Simulation summary

[r2SCAN+D4] Y2PI2 (No. 166): V/N = 30.9 Å³ per atom
[DFT (r2SCAN)] Ti2GeSi (P21/m): incompressibility = 145 GPa
[DFT (r2SCAN)] TiO(SO4) (No. 62): self-trapping energy of the hole polaron = 0.64 eV, energy of the self-trapped hole level above the valence band maximum = 1.64 eV
[DFT (PBEsol)] Ti3NbAl2C2 (P3m1), (01-11) surface: specific surface energy = 2.43 J/m2